Computed values

| formula | system | functional | distance between the center of mass and the sheet midplane [Å] | radial distance of the mass center from the surface normal through the defect center [Å] | angle between the line from the molecule's O to its C and the normal that points away from the sheet [degrees] | net Bader charge on the molecule [e] | d_min(C_mol–B_sheet) [Å] | d_min(C_mol–O_sheet) [Å] |
|---|---|---|---|---|---|---|---|---|
| one CO molecule on free-standing monolayer h-BN with a four-atom hole (one N and its three neighbours) whose 6 rim atoms are replaced by O | in its physisorption well | r2SCAN+rVV10 | 2.38 | 0.18 | 87 | 0.00 | 3.30 | 3.15 |